Simulation summary

PET-OMat-S (machine-learned potential) predicts that Na2LiRh3S6 (R-3) has an average volume per atom of 17.6 Å³ per atom.